When Ge–O bond cleavage in Ge(OH)3-OSiH3 (a cluster model of SiGe oxide) by aqueous OH⁻ (no added explicit water, 1 mol L⁻¹ etchant, associative reaction path) is calculated with PBE0-D3(BJ)/SMD//B3LYP-D4 (remark: this method missed its lab check; with so few waters the separated reactants lie too high, so the etchant seems too reactive), the Gibbs free energy of the reactant complex relative to the separated reactants at 25 °C is -57.0 kJ mol⁻¹, the free energy of TS1 (Ge–O formation with H transfer) relative to the isolated reactants at 25 °C is -12.3 kJ mol⁻¹, the Gibbs free energy of the intermediate (adduct) relative to the separated reactants at 25 °C is -73.3 kJ mol⁻¹, the ΔG‡(TS2) with respect to the separated reactants for Ge–O bond scission at 25 °C is -41.6 kJ mol⁻¹ and the relative Gibbs energy of the post-reaction complex (25 °C, separated reactants as zero) is -57.2 kJ mol⁻¹.

When Si–O bond cleavage in SiF3-OSn(OH)3 (tin silicate cluster model) by HF2⁻ in aqueous solution (with 3 extra explicit water molecules and 1 M etchant, via an associative route) is calculated with r²SCAN-D4/SMD//B3LYP-D4 (remark: this method missed its lab check; includes the metal's uptake of water; the metal may hold too few waters; forms with a further bridge, which can be much lower, were left out), the Gibbs free energy of the reactant complex relative to the separated reactants at 25 °C is -66.0 kJ mol⁻¹, the ΔG‡(TS1) relative to separated reactants (Si–F formation + 2 H transfers, 25 °C) is -52.0 kJ mol⁻¹, the Gibbs free energy of the first intermediate (adduct) relative to the separated reactants at 25 °C is -73.2 kJ mol⁻¹, the ΔG(TS2, 2 H transfers) vs. separated reactants at 25 °C is -58.1 kJ mol⁻¹, the Gibbs energy ΔG of the 2nd intermediate (addition complex) relative to the infinitely separated reactants at 25 °C is -70.3 kJ mol⁻¹ and the ΔG(25 °C) for separated reactants → TS3 (H transfer accompanying Si–O formation) is -48.7 kJ mol⁻¹.

When the aqueous cleavage of the Mo-O bond of MoO2(OH)-OMoO2OH (a cluster model of MoO3) by H2SO4 (3 further explicit waters, etchant at 1 mol/L, its parts already together, a path on which the metal first binds the new group) is calculated with ωB97M-V/SMD//B3LYP-D4 (remark: this method missed its lab check; includes the metal's uptake of water; the metal may hold too few waters; forms with a further bridge, which can be much lower, were left out), the Gibbs free energy of the reactant complex relative to the separated reactants at 25 °C is -5.9 kJ mol⁻¹, the Gibbs free energy of the first transition state (Mo-O bond formation) relative to the separated reactants at 25 °C is 11.3 kJ mol⁻¹, the Gibbs free energy at 25 °C of intermediate Int1 (after the metal binds a new ligand other than water, before bond cleavage) referenced to the infinitely separated reactants is -10.3 kJ mol⁻¹, the ΔG(separated reactants → TS2) at 25 °C (H transfer) is 16.3 kJ mol⁻¹, the Gibbs free energy change at 25 °C from the separated reactants to the second intermediate, with the bond intact and a new non-water ligand on the metal center is 13.6 kJ mol⁻¹ and the Gibbs free energy of TS3 (Mo-O bond cleavage) relative to the separated reactants at 25 °C is 29.3 kJ mol⁻¹.

When HF attack on a WO2(OH)-OWO2OH cluster representing WO3 with W–O bond rupture in aqueous medium (no further explicit waters, etchant at 1 mol/L, a path on which the metal first binds the new group) is calculated with ωB97M-V/SMD//B3LYP-D4 (remark: this method missed its lab check; includes the metal's uptake of water; the metal may hold too few waters; forms with a further bridge, which can be much lower, were left out), the Gibbs free energy of the reactant complex relative to the separated reactants at 25 °C is 9.2 kJ mol⁻¹, the free energy of TS1 (W–F formation with H transfer) relative to the isolated reactants at 25 °C is 21.9 kJ mol⁻¹, the relative Gibbs energy ΔG of the intermediate (bond uncleaved, incoming non-water group bound to the metal, 25 °C, separated reactants as zero) is -33.7 kJ mol⁻¹, the ΔG‡(TS2) with respect to the separated reactants for W–O bond scission at 25 °C is 9.1 kJ mol⁻¹ and the relative Gibbs energy of the post-reaction complex (25 °C, separated reactants as zero) is 6.0 kJ mol⁻¹.

When the aqueous cleavage of the Ge-Ge bond of Ge(GeH3)(OH)2-GeH3 (a cluster model of germanium) by HF (no further explicit waters, etchant at 1 mol/L, direct path with no adduct) is calculated with ωB97M-V/C-PCM//B3LYP-D4 (remark: this method missed its lab check), the Gibbs free energy of the reactant complex relative to the separated reactants at 25 °C is -2.4 kJ mol⁻¹, the Gibbs energy of the transition state relative to the separated reactants (Ge-F forming, Ge-Ge breaking and H transfer, 25 °C) is 183.4 kJ mol⁻¹ and the relative Gibbs energy of the post-reaction complex (25 °C, separated reactants as zero) is -23.8 kJ mol⁻¹.

We ran PBE0-D3(BJ)/SMD//B3LYP-D4 on the reaction of F⁻ and NH4⁺ with GeH2(OH)-GeH3 in water breaking the Ge-Ge bond (cluster model of Ge) (3 additional explicit water molecules, 1 M preassociated etchant, associative pathway) (remark: this method missed its lab check) and found that its Gibbs free energy of the reactant complex relative to the separated reactants at 25 °C is 18.9 kJ mol⁻¹, its Gibbs free energy of the first intermediate (adduct) relative to the separated reactants at 25 °C is 36.5 kJ mol⁻¹, its Gibbs energy change from the separated reactants to transition state 2 (Ge–Ge bond scission) at 25 °C is 119.6 kJ mol⁻¹, its ΔG of the second intermediate vs. separated reactants (bond broken, new group bound to the center, 25 °C) is 111.8 kJ mol⁻¹, its Gibbs free energy of TS3 (H transfer) relative to the separated reactants at 25 °C is 120.0 kJ mol⁻¹ and its relative Gibbs energy of the post-reaction complex (25 °C, separated reactants as zero) is 46.3 kJ mol⁻¹.

When the cleavage of the Si–O bond by aqueous F⁻ in the SiF3-OSi(OH)3 cluster model of SiO2 (with 6 extra explicit water molecules and 1 M etchant, via an associative route) is calculated with r²SCAN-D4/SMD//B3LYP-D4 (remark: this method missed its lab check), the Gibbs free energy of the reactant complex relative to the separated reactants at 25 °C is -10.4 kJ mol⁻¹, the Gibbs free energy of the first transition state (Si-F bond formation) relative to the separated reactants at 25 °C is -8.0 kJ mol⁻¹, the Gibbs free energy of the first intermediate (adduct) relative to the separated reactants at 25 °C is -49.9 kJ mol⁻¹, the G_rel(TS2) at 25 °C (Si–O bond making, isolated reactants = 0) is -29.1 kJ mol⁻¹, the Gibbs energy ΔG of the 2nd intermediate (addition complex) relative to the infinitely separated reactants at 25 °C is -52.3 kJ mol⁻¹ and the relative free energy ΔG of the adduct INT3 at 25 °C with the separated reactants as reference is -35.0 kJ mol⁻¹.

When the oxidation of the Si–H bond in the silicon cluster model SiH(SiH3)(OH)–H by HO2⁻ in aqueous solution (stepwise oxidation mechanism, 3 additional explicit waters, etchant concentration 1 mol/L) is calculated with r²SCAN-D4/SMD//B3LYP-D4 (remark: this method missed its lab check), the Gibbs free energy of the reactant complex relative to the separated reactants at 25 °C is -16.0 kJ mol⁻¹, the Gibbs free energy of the first transition state (Si-O bond formation) relative to the separated reactants at 25 °C is 15.3 kJ mol⁻¹, the Gibbs free energy of the intermediate (adduct) relative to the separated reactants at 25 °C is -5.1 kJ mol⁻¹, the TS2 free energy relative to the sum of the isolated reactants (H-O forms as Si-H and O-O break with H transfer, T = 25 °C) is 5.0 kJ mol⁻¹ and the relative Gibbs energy of the post-reaction complex (25 °C, separated reactants as zero) is -444.5 kJ mol⁻¹.

We ran PBE0-D3(BJ)/SMD//B3LYP-D4 on the aqueous cleavage of the Si-H bond of SiH2(CH3)-H (a cluster model of hydrogen-rich SiC or SiCO) by F⁻ (3 further explicit waters, etchant at 1 mol/L, associative path) (remark: this method missed its lab check) and found that its Gibbs free energy of the reactant complex relative to the separated reactants at 25 °C is 30.2 kJ mol⁻¹, its Gibbs free energy of the first transition state (Si-F bond formation) relative to the separated reactants at 25 °C is 77.0 kJ mol⁻¹, its Gibbs free energy of the intermediate (adduct) relative to the separated reactants at 25 °C is 70.0 kJ mol⁻¹, its Gibbs free energy of TS2 (Si–H bond cleavage with H transfer) relative to the separated reactants at 25 °C is 101.5 kJ mol⁻¹ and its relative Gibbs energy of the post-reaction complex (25 °C, separated reactants as zero) is -3.2 kJ mol⁻¹.

When the aqueous cleavage of the Si-O bond of SiF-O at a corner of the cube Si8O12, whose other corners bear H (a cluster model of SiO2) by HF2⁻ (3 further explicit waters, etchant at 1 mol/L, associative path) is calculated with r²SCAN-D4/SMD//B3LYP-D4 (remark: this method missed its lab check), the Gibbs free energy of the reactant complex relative to the separated reactants at 25 °C is 26.4 kJ mol⁻¹, the Gibbs free energy of the first transition state (Si-F bond formation) relative to the separated reactants at 25 °C is 42.3 kJ mol⁻¹, the Gibbs free energy of the first intermediate (adduct) relative to the separated reactants at 25 °C is 24.3 kJ mol⁻¹, the Gibbs free energy ΔG at 25 °C of the second transition state, in which the Si–F bond forms and hydrogen is transferred, referenced to infinitely separated reactants is 39.0 kJ mol⁻¹, the Gibbs energy ΔG of the 2nd intermediate (addition complex) relative to the infinitely separated reactants at 25 °C is 25.1 kJ mol⁻¹ and the relative free energy ΔG of the adduct INT3 at 25 °C with the separated reactants as reference is 17.2 kJ mol⁻¹.

We ran ωB97M-V/SMD//B3LYP-D4 on the aqueous cleavage of the Si-O bond of Si(OH)2-O in the ring Si(OH)2O(SiH2O)3 (a cluster model of SiO2) by HF2⁻ with NH4⁺ (3 additional explicit water molecules, 1 M preassociated etchant, associative pathway) (remark: this method missed its lab check) and found that its Gibbs free energy of the reactant complex relative to the separated reactants at 25 °C is 18.0 kJ mol⁻¹, its free energy of TS1 (Si–F formation with H transfer) relative to the isolated reactants at 25 °C is 42.4 kJ mol⁻¹, its Gibbs free energy of the first intermediate (adduct) relative to the separated reactants at 25 °C is 27.1 kJ mol⁻¹, its Gibbs energy ΔG of the 2nd intermediate (addition complex) relative to the infinitely separated reactants at 25 °C is 41.7 kJ mol⁻¹, its Gibbs free energy of TS3 (Si-O bond cleavage) relative to the separated reactants at 25 °C is 43.3 kJ mol⁻¹ and its relative Gibbs energy of the post-reaction complex (25 °C, separated reactants as zero) is 14.5 kJ mol⁻¹.

When SiH2(NH2)-H + H2O2 in water, oxidation at the Si-H bond (cluster model of hydrogen-rich nitride or polysilazane) (stepwise oxidation mechanism, 3 additional explicit waters, etchant concentration 1 mol/L) is calculated with ωB97M-V/C-PCM//B3LYP-D4 (remark: this method missed its lab check), the Gibbs free energy of the reactant complex relative to the separated reactants at 25 °C is 21.1 kJ mol⁻¹, the Gibbs free energy of the intermediate (adduct) relative to the separated reactants at 25 °C is -23.5 kJ mol⁻¹ and the relative Gibbs energy of the post-reaction complex (25 °C, separated reactants as zero) is -448.1 kJ mol⁻¹.

We ran LC-ωPBE-D3(BJ)/SMD//B3LYP-D4 on the aqueous cleavage of the Ti-N bond of TiF3-NHTi(OH)3 (a cluster model of the oxidised surface of a nitride of Ti) by H2O2 (keeping its O-O bond) (3 further explicit waters, etchant at 1 mol/L, a path on which the metal first binds the new group) (remark: this method missed its lab check; includes the metal's uptake of water; the metal may hold too few waters; forms with a further bridge, which can be much lower, were left out) and found that its Gibbs free energy of the reactant complex relative to the separated reactants at 25 °C is -75.6 kJ mol⁻¹, its Gibbs free energy of the first transition state (Ti-O bond formation) relative to the separated reactants at 25 °C is -49.4 kJ mol⁻¹, its Gibbs free energy at 25 °C of intermediate Int1 (after the metal binds a new ligand other than water, before bond cleavage) referenced to the infinitely separated reactants is -69.8 kJ mol⁻¹, its ΔG(separated reactants → TS2) at 25 °C (H transfer) is -65.8 kJ mol⁻¹, its Gibbs free energy change at 25 °C from the separated reactants to the second intermediate, with the bond intact and a new non-water ligand on the metal center is -85.6 kJ mol⁻¹ and its Gibbs free energy of TS3 (H transfer) relative to the separated reactants at 25 °C is -84.0 kJ mol⁻¹.

When Si–N bond cleavage by aqueous H2PO4⁻ in the silicon nitride cluster model SiH(OH)2-NHSiH3 (with 3 extra explicit water molecules and 1 M etchant, via an associative route) is calculated with ωB97M-V/SMD//B3LYP-D4 (remark: this method missed its lab check), the Gibbs free energy of the reactant complex relative to the separated reactants at 25 °C is 3.2 kJ mol⁻¹, the Gibbs free energy of the first transition state (Si-O bond formation) relative to the separated reactants at 25 °C is 58.0 kJ mol⁻¹, the Gibbs free energy of the intermediate (adduct) relative to the separated reactants at 25 °C is 4.1 kJ mol⁻¹ and the relative Gibbs energy of the post-reaction complex (25 °C, separated reactants as zero) is -24.4 kJ mol⁻¹.

When the aqueous cleavage of the Zr-O bond of Zr(OH)3-OZr(OH)3 (a cluster model of ZrO2) by HF2⁻ (6 further explicit waters, etchant at 1 mol/L, a path on which the metal first binds the new group) is calculated with r²SCAN-D4/SMD//B3LYP-D4 (remark: this method missed its lab check; includes the metal's uptake of water; the metal may hold too few waters; forms with a further bridge, which can be much lower, were left out), the Gibbs free energy of the reactant complex relative to the separated reactants at 25 °C is -98.4 kJ mol⁻¹, the Gibbs free energy of the first transition state (Zr-F bond formation) relative to the separated reactants at 25 °C is -67.3 kJ mol⁻¹, the Gibbs free energy at 25 °C of intermediate Int1 (after the metal binds a new ligand other than water, before bond cleavage) referenced to the infinitely separated reactants is -126.3 kJ mol⁻¹, the G_rel(TS2) at 25 °C (Zr–F bond making, isolated reactants = 0) is -93.8 kJ mol⁻¹, the Gibbs free energy change at 25 °C from the separated reactants to the second intermediate, with the bond intact and a new non-water ligand on the metal center is -148.0 kJ mol⁻¹ and the Gibbs energy of the third transition state relative to the separated reactants (Zr-O forms and Zr-O breaks, 25 °C) is -96.0 kJ/mol.

When the aqueous cleavage of the Si-P bond of SiH2(OH)-PH2 (a cluster model of phosphorus-doped silicon) by F⁻ with NH4⁺ (3 additional explicit water molecules, 1 M preassociated etchant, associative pathway) is calculated with ωB97M-V/C-PCM//B3LYP-D4 (remark: this method missed its lab check), the Gibbs free energy of the reactant complex relative to the separated reactants at 25 °C is 17.6 kJ mol⁻¹, the Gibbs free energy of the first transition state (Si-F bond formation) relative to the separated reactants at 25 °C is 39.3 kJ mol⁻¹, the Gibbs free energy of the first intermediate (adduct) relative to the separated reactants at 25 °C is 27.3 kJ mol⁻¹, the ΔG‡(TS2) with respect to the separated reactants for Si–P bond scission at 25 °C is 35.0 kJ mol⁻¹, the ΔG of the second intermediate vs. separated reactants (bond broken, new group bound to the center, 25 °C) is 20.0 kJ mol⁻¹ and the relative Gibbs energy of the post-reaction complex (25 °C, separated reactants as zero) is -52.7 kJ mol⁻¹.